Cu2SrAs2(100) surface [P4/nmm] (slab thickness = 8.5 Å) was studied in GGA-PBEsol, where its near-Fermi-level density of states (DOS, window half-width ≈ 0.2 eV) equals 0.475 states/eV per atom.
The (100) surface of RbO8 [C2/m] (10.5 Å film) was studied in r²SCAN, where its near-Fermi-level density of states (DOS, window half-width ≈ 0.2 eV) equals 0.373 states/eV per atom.
Within DFT-LDA, La2Sb [P4/nmm] is found to have a near-Fermi-level density of states (DOS, window half-width ≈ 0.2 eV) of 1.141 states/eV per atom.
Within HSE, the (110) surface of Ti3GaO [Cmcm] (8.9 Å film) is found to have a near-Fermi-level density of states (DOS, window half-width ≈ 0.2 eV) of 0.580 states/eV per atom.
orthorhombic Pt3Si(001) surface (slab thickness = 13.8 Å) was studied in WC, where its near-Fermi-level density of states (DOS, window half-width ≈ 0.2 eV) equals 0.442 states/eV per atom.
GaNi2Ca2C(100) surface [Immm] (slab thickness = 8.0 Å) was studied in HSE, where its near-Fermi-level density of states (DOS, window half-width ≈ 0.2 eV) equals 0.526 states/eV per atom.
SnTi4N2O [P-6m2] was studied in HSE, where its near-Fermi-level density of states (DOS, window half-width ≈ 0.2 eV) equals 0.413 states/eV per atom.
Within HSE, a (110) film of ScAuAg (about 7 Å thick, with Pd for the outermost Ag) is found to have a near-Fermi-level density of states (DOS, window half-width ≈ 0.2 eV) of 0.456 states/eV per atom.
WHfO4(100) surface [Cmmm] (slab thickness = 13.5 Å) was studied in rev-vdW-DF2, where its near-Fermi-level density of states (DOS, window half-width ≈ 0.2 eV) equals 0.387 states/eV per atom.
PdRh2Mg6(0001) surface [P-3m1] (slab thickness = 16.9 Å) was studied in HSE, where its near-Fermi-level density of states (DOS, window half-width ≈ 0.2 eV) equals 0.251 states/eV per atom.
Nb2TaC3(100) surface [P4/nmm] (slab thickness = 7.9 Å) was studied in r²SCAN (remark: doubtful), where its near-Fermi-level density of states (DOS, window half-width ≈ 0.2 eV) equals 0.382 states/eV per atom.
Within r²SCAN, the (001) surface of TiTa2Ge3Si3 [C2] (13.3 Å film) is found to have a near-Fermi-level density of states (DOS, window half-width ≈ 0.2 eV) of 0.562 states/eV per atom.